When the (110) surface of Ni2SiO4 [Pnma] (ending in half a plane of Ni over 2 O, SiO, O, Ni, half a plane of Ni and Ni, from the bulk band edges) is calculated with r²SCAN+U, the electron affinity (EA) is 0.73 eV. When Sr₂ZrSnO₆(210) surface [Fm3̄m, cubic] (terminated by half a plane of Sr₂O₂ over ZrSnO₄, from the bulk band edges) is calculated with r²SCAN, the electron affinity (EA) is -0.05 eV. When niobium dioxide(101) surface [I4₁/a, tetragonal] (terminated by 2 O over 2 O and Nb, from the bulk band edges) is calculated with HSE, the electron affinity (EA) is 3.69 eV. We ran HSE on SrMgB₂O₅(101̄) surface [P2₁/c, monoclinic] (terminated by O over half a plane of B₄O₄, O, O and Mg, from the bulk band edges) and found that its electron affinity (EA) is 1.32 eV.